formula	case	theory	result
first-formed intermediate en route to Si-N bond rupture when HF attacks SiF3-N(SiH3)2 (a cluster representing silicon nitride) in water	1 further explicit water, etchant at 1 mol/L, associative path; at this point: adduct	ωB97M-V/SMD//B3LYP-D4	Wiberg bond order (WBO) of the silicon–nitrogen bond to the leaving group 0.75; intrinsic atomic orbital (IAO) charge on the Si center 2.00 e; IAO partial charge of the leaving nitrogen atom -1.34 e
aqueous-phase TS2 for Si-N bond dissociation of the silicon nitride cluster Si(OH)3-NHSi(OH)3 by H3PO4 accompanied by H3O⁺	3 further explicit waters, etchant at 1 mol/L, its parts already together, associative path; at this point: Si-N breaks	ωB97M-V/SMD//B3LYP-D4	Wiberg bond order (WBO) of the silicon–nitrogen bond to the leaving group 0.19; intrinsic atomic orbital (IAO) charge on the Si center 1.90 e; IAO partial charge of the leaving nitrogen atom -1.01 e
TS2 of H2O attack on the Si–N bond in aqueous solution, SiF3–N(SiH3)2 Si3N4 model cluster	6 further explicit waters, in pure water, associative path; at this point: H transfer	ωB97M-V/SMD//B3LYP-D4	Wiberg bond order (WBO) of the silicon–nitrogen bond to the leaving group 0.73; intrinsic atomic orbital (IAO) charge on the Si center 1.97 e; IAO partial charge of the leaving nitrogen atom -1.33 e
second transition state for hydrolysis of the Si–N bond in the SiCN cluster model Si(CH3)2(NH2)-NHSiH3 in water	3 further explicit waters, in pure water, associative path; at this point: Si-N breaks and 2 H transfers	ωB97M-V/SMD//B3LYP-D4	Wiberg bond order (WBO) of the silicon–nitrogen bond to the leaving group 0.48; intrinsic atomic orbital (IAO) charge on the Si center 1.59 e; IAO partial charge of the leaving nitrogen atom -1.05 e
second intermediate (INT2) in Si-N bond cleavage by OH⁻(aq) in silicon nitride represented by the cluster Si(OH)3-NHSiH3	6 further explicit waters, etchant at 1 mol/L, associative path; at this point: adduct	ωB97M-V/SMD//B3LYP-D4	Wiberg bond order (WBO) of the silicon–nitrogen bond to the leaving group 0.30; intrinsic atomic orbital (IAO) charge on the Si center 1.81 e; IAO partial charge of the leaving nitrogen atom -0.94 e
fifth intermediate in the aqueous cleavage of the Si-N bond of Si(NH2)2(OH)-NH2 (a cluster model of silicon nitride) by HF with H3PO4	3 further explicit waters, etchant at 1 mol/L, its parts already together, associative path; at this point: adduct	ωB97M-V/SMD//B3LYP-D4	Wiberg bond order (WBO) of the silicon–nitrogen bond to the leaving group 0.48; intrinsic atomic orbital (IAO) charge on the Si center 1.83 e; IAO partial charge of the leaving nitrogen atom -0.77 e; Wiberg index of the Si–F bond just formed 0.53
second intermediate formed when H3PO4 with H3O⁺ cleaves the Si-N bond of Si(CH3)2(NH2)-NHSiH3 (cluster model of SiCN) in water	3 further explicit waters, etchant at 1 mol/L, its parts already together, associative path; at this point: adduct	ωB97M-V/SMD//B3LYP-D4	Wiberg bond order (WBO) of the silicon–nitrogen bond to the leaving group 0.41; intrinsic atomic orbital (IAO) charge on the Si center 1.59 e; IAO partial charge of the leaving nitrogen atom -0.94 e; Wiberg index of the Si–O bond just formed 0.62
the first transition state in the aqueous cleavage of the Si-N bond of Si(NH2)3-NH2 (a cluster model of silicon nitride) by HF	1 further explicit water, etchant at 1 mol/L, associative path; at this point: Si-F forms	ωB97M-V/SMD//B3LYP-D4	Wiberg bond order (WBO) of the silicon–nitrogen bond to the leaving group 0.85; intrinsic atomic orbital (IAO) charge on the Si center 1.76 e; IAO partial charge of the leaving nitrogen atom -1.04 e; WBI of the forming Si–F bond 0.16
third transition state in the aqueous cleavage of the Si-N bond of SiF3-NHSiF3 (a cluster model of silicon nitride) by HF with H3O⁺	3 further explicit waters, etchant at 1 mol/L, its parts already together, associative path; at this point: Si-N breaks	ωB97M-V/SMD//B3LYP-D4	Wiberg bond order (WBO) of the silicon–nitrogen bond to the leaving group 0.15; intrinsic atomic orbital (IAO) charge on the Si center 2.14 e; IAO partial charge of the leaving nitrogen atom -1.04 e
the third transition state in the aqueous cleavage of the Si-N bond of Si(NHSiH3)2(NH2)-NH2 (a cluster model of silicon nitride) by two HF	3 further explicit waters, etchant at 1 mol/L, its parts already together, associative path; at this point: Si-N breaks	ωB97M-V/SMD//B3LYP-D4	Wiberg bond order (WBO) of the silicon–nitrogen bond to the leaving group 0.06; intrinsic atomic orbital (IAO) charge on the Si center 1.88 e; IAO partial charge of the leaving nitrogen atom -0.86 e
the intermediate in the aqueous cleavage of the Si-N bond of Si(CH3)(OH)2-NHSiH3 (a cluster model of SiCN) by two HF	3 further explicit waters, etchant at 1 mol/L, its parts already together, associative path; at this point: adduct	ωB97M-V/SMD//B3LYP-D4	Wiberg bond order (WBO) of the silicon–nitrogen bond to the leaving group 0.36; intrinsic atomic orbital (IAO) charge on the Si center 1.80 e; IAO partial charge of the leaving nitrogen atom -0.94 e; Wiberg index of the Si–F bond just formed 0.51
second intermediate in the aqueous cleavage of the Si-N bond of SiF3-N(SiH3)2 (a cluster model of silicon nitride) by acetic acid	3 further explicit waters, etchant at 1 mol/L, associative path; at this point: adduct	ωB97M-V/SMD//B3LYP-D4	Wiberg bond order (WBO) of the silicon–nitrogen bond to the leaving group 0.73; intrinsic atomic orbital (IAO) charge on the Si center 1.96 e; IAO partial charge of the leaving nitrogen atom -1.33 e; Wiberg index of the Si–O bond just formed 0.66
second transition state (TS2) for breaking the Si-N bond of the Si3N4 model cluster Si(NH2)2F-NHSiH3 with OH⁻(aq)	6 further explicit waters, etchant at 1 mol/L, associative path; at this point: H transfer	ωB97M-V/SMD//B3LYP-D4	Wiberg bond order (WBO) of the silicon–nitrogen bond to the leaving group 0.49; intrinsic atomic orbital (IAO) charge on the Si center 1.79 e; IAO partial charge of the leaving nitrogen atom -1.05 e
third intermediate in breaking the Si-N bond of the silicon nitride model cluster Si(NH2)2(OH)-NHSiH3 with OH⁻ ions in water	6 further explicit waters, etchant at 1 mol/L, associative path; at this point: adduct	ωB97M-V/SMD//B3LYP-D4	Wiberg bond order (WBO) of the silicon–nitrogen bond to the leaving group 0.72; intrinsic atomic orbital (IAO) charge on the Si center 1.74 e; IAO partial charge of the leaving nitrogen atom -1.18 e
the intermediate in the aqueous cleavage of the Si-N bond of Si(CH3)(OH)2-NHSiH3 (a cluster model of SiCN) by HF with H3PO4	3 further explicit waters, etchant at 1 mol/L, its parts already together, associative path; at this point: adduct	ωB97M-V/SMD//B3LYP-D4	Wiberg bond order (WBO) of the silicon–nitrogen bond to the leaving group 0.41; intrinsic atomic orbital (IAO) charge on the Si center 1.78 e; IAO partial charge of the leaving nitrogen atom -0.95 e; Wiberg index of the Si–F bond just formed 0.47
third intermediate in breaking the Si-N bond of the SiCN model cluster SiF3-NHSi(CH3)3 with HF2⁻ ions in water	3 further explicit waters, etchant at 1 mol/L, associative path; at this point: adduct	ωB97M-V/SMD//B3LYP-D4	Wiberg bond order (WBO) of the silicon–nitrogen bond to the leaving group 0.45; intrinsic atomic orbital (IAO) charge on the Si center 1.97 e; IAO partial charge of the leaving nitrogen atom -0.93 e; Wiberg index of the Si–O bond just formed 0.44
first transition state in the aqueous cleavage of the Si-N bond of Si(NH2)2-NH in the ring Si(NH2)2NH(SiH2NH)3 (a cluster model of silicon nitride) by HF with H3O⁺	3 further explicit waters, etchant at 1 mol/L, its parts already together, associative path; at this point: Si-O forms	ωB97M-V/SMD//B3LYP-D4	Wiberg bond order (WBO) of the silicon–nitrogen bond to the leaving group 0.85; intrinsic atomic orbital (IAO) charge on the Si center 1.76 e; IAO partial charge of the leaving nitrogen atom -1.19 e; WBI of the forming Si–O bond 0.14
intermediate in the aqueous cleavage of the Si-N bond of Si(OH)3-NHSiH3 (a cluster model of silicon nitride) by H3PO4	1 further explicit water, etchant at 1 mol/L, associative path; at this point: adduct	ωB97M-V/SMD//B3LYP-D4	Wiberg bond order (WBO) of the silicon–nitrogen bond to the leaving group 0.41; intrinsic atomic orbital (IAO) charge on the Si center 1.85 e; IAO partial charge of the leaving nitrogen atom -0.94 e
second transition state in the aqueous cleavage of the Si-N bond of Si(NH2)F2-NHSiH3 (a cluster model of silicon nitride) by F⁻ with NH4⁺	3 further explicit waters, etchant at 1 mol/L, its parts already together, associative path; at this point: H transfer	ωB97M-V/SMD//B3LYP-D4	Wiberg bond order (WBO) of the silicon–nitrogen bond to the leaving group 0.81; intrinsic atomic orbital (IAO) charge on the Si center 1.94 e; IAO partial charge of the leaving nitrogen atom -1.19 e
second intermediate in the aqueous cleavage of the Si-N bond of Si(CH3)(NH2)2-NHSiH3 (a cluster model of SiCN) by HF with HCl	3 further explicit waters, etchant at 1 mol/L, its parts already together, associative path; at this point: adduct	ωB97M-V/SMD//B3LYP-D4	Wiberg bond order (WBO) of the silicon–nitrogen bond to the leaving group 0.70; intrinsic atomic orbital (IAO) charge on the Si center 1.71 e; IAO partial charge of the leaving nitrogen atom -1.14 e; Wiberg index of the Si–F bond just formed 0.47
sixth transition state in the aqueous cleavage of the Si-N bond of Si(NH2)F2-N(SiH3)2 (a cluster model of silicon nitride) by H2PO4⁻	3 further explicit waters, etchant at 1 mol/L, associative path; at this point: Si-N breaks	ωB97M-V/SMD//B3LYP-D4	Wiberg bond order (WBO) of the silicon–nitrogen bond to the leaving group 0.13; intrinsic atomic orbital (IAO) charge on the Si center 1.92 e; IAO partial charge of the leaving nitrogen atom -1.17 e
third transition state in the aqueous cleavage of the Si-N bond of SiF3-N(SiH3)2 (a cluster model of silicon nitride) by acid hydrolysis with H3O⁺	1 further explicit water, etchant at 1 mol/L, associative path; at this point: Si-N breaks and H transfer	ωB97M-V/SMD//B3LYP-D4	Wiberg bond order (WBO) of the silicon–nitrogen bond to the leaving group 0.16; intrinsic atomic orbital (IAO) charge on the Si center 2.10 e; IAO partial charge of the leaving nitrogen atom -1.15 e
the first transition state in the aqueous cleavage of the Si-N bond of SiF3-N(SiH3)2 (a cluster model of silicon nitride) by acid hydrolysis with H3O⁺	4 further explicit waters, etchant at 1 mol/L, associative path; at this point: Si-O forms	ωB97M-V/SMD//B3LYP-D4	Wiberg bond order (WBO) of the silicon–nitrogen bond to the leaving group 0.80; intrinsic atomic orbital (IAO) charge on the Si center 2.01 e; IAO partial charge of the leaving nitrogen atom -1.35 e; WBI of the forming Si–O bond 0.22
first intermediate in the aqueous cleavage of the Si-N bond of Si(OSi(OH)3)(OH)2-NHSiH3 (a cluster model of nitride with silica on it) by F⁻ with NH4⁺	3 further explicit waters, etchant at 1 mol/L, its parts already together, associative path; at this point: adduct	ωB97M-V/SMD//B3LYP-D4	Wiberg bond order (WBO) of the silicon–nitrogen bond to the leaving group 0.75; intrinsic atomic orbital (IAO) charge on the Si center 1.86 e; IAO partial charge of the leaving nitrogen atom -1.19 e; Wiberg index of the Si–F bond just formed 0.47
third transition state in the aqueous cleavage of the Si-N bond of Si(NH2)(OH)2-N(SiH3)2 (a cluster model of silicon nitride) by HF with HCl	3 further explicit waters, etchant at 1 mol/L, its parts already together, associative path; at this point: Si-N breaks	ωB97M-V/SMD//B3LYP-D4	Wiberg bond order (WBO) of the silicon–nitrogen bond to the leaving group 0.20; intrinsic atomic orbital (IAO) charge on the Si center 1.92 e; IAO partial charge of the leaving nitrogen atom -1.14 e
first transition state in the aqueous cleavage of the Si-N bond of Si(OSi(OH)3)(OH)2-NHSiH3 (a cluster model of nitride with silica on it) by H3PO4 with H3O⁺	3 further explicit waters, etchant at 1 mol/L, its parts already together, associative path; at this point: Si-O forms	ωB97M-V/SMD//B3LYP-D4	Wiberg bond order (WBO) of the silicon–nitrogen bond to the leaving group 0.51; intrinsic atomic orbital (IAO) charge on the Si center 1.88 e; IAO partial charge of the leaving nitrogen atom -0.94 e; WBI of the forming Si–O bond 0.18
sixth transition state in the aqueous cleavage of the Si-N bond of Si(CH3)(NH2)2-NHSiH3 (a cluster model of SiCN) by H2F3⁻	3 further explicit waters, etchant at 1 mol/L, associative path; at this point: Si-N breaks	ωB97M-V/SMD//B3LYP-D4	Wiberg bond order (WBO) of the silicon–nitrogen bond to the leaving group 0.15; intrinsic atomic orbital (IAO) charge on the Si center 1.77 e; IAO partial charge of the leaving nitrogen atom -0.99 e
saddle point for breaking the Si-N bond of the Si(CH3)3-NHSiH3 cluster (SiCN model) by the H2F3⁻ anion in water	3 further explicit waters, etchant at 1 mol/L, direct path with no adduct; at this point: Si-F forms, Si-N breaks and H transfer	ωB97M-V/SMD//B3LYP-D4	Wiberg bond order (WBO) of the silicon–nitrogen bond to the leaving group 0.54; intrinsic atomic orbital (IAO) charge on the Si center 1.48 e; IAO partial charge of the leaving nitrogen atom -0.94 e; WBI of the forming Si–F bond 0.09
the first intermediate in the aqueous cleavage of the Si-N bond of SiF3-NHCH3 (a cluster model of SiCN) by H3PO4	3 further explicit waters, etchant at 1 mol/L, associative path; at this point: adduct	ωB97M-V/SMD//B3LYP-D4	Wiberg bond order (WBO) of the silicon–nitrogen bond to the leaving group 0.76; intrinsic atomic orbital (IAO) charge on the Si center 1.97 e; IAO partial charge of the leaving nitrogen atom -0.86 e; Wiberg index of the Si–O bond just formed 0.57
third transition state of NH3-aided water attack on the silicon nitride model cluster Si(OH)3-NHSi(OH)3 in aqueous solution (Si–N cleavage pathway)	3 further explicit waters, etchant at 1 mol/L, associative path; at this point: Si-N breaks	ωB97M-V/SMD//B3LYP-D4	Wiberg bond order (WBO) of the silicon–nitrogen bond to the leaving group 0.22; intrinsic atomic orbital (IAO) charge on the Si center 1.89 e; IAO partial charge of the leaving nitrogen atom -1.00 e
the first intermediate in the aqueous cleavage of the Si-N bond of Si(NH2)(OH)2-NHSiH3 (a cluster model of silicon nitride) by water (helped by NH3)	3 further explicit waters, etchant at 1 mol/L, associative path; at this point: adduct	ωB97M-V/SMD//B3LYP-D4	Wiberg bond order (WBO) of the silicon–nitrogen bond to the leaving group 0.73; intrinsic atomic orbital (IAO) charge on the Si center 1.78 e; IAO partial charge of the leaving nitrogen atom -1.18 e
the second intermediate in the aqueous cleavage of the Si-N bond of SiF3-NHSiF3 (a cluster model of silicon nitride) by OH⁻	3 further explicit waters, etchant at 1 mol/L, associative path; at this point: adduct	ωB97M-V/SMD//B3LYP-D4	Wiberg bond order (WBO) of the silicon–nitrogen bond to the leaving group 0.59; intrinsic atomic orbital (IAO) charge on the Si center 1.92 e; IAO partial charge of the leaving nitrogen atom -1.22 e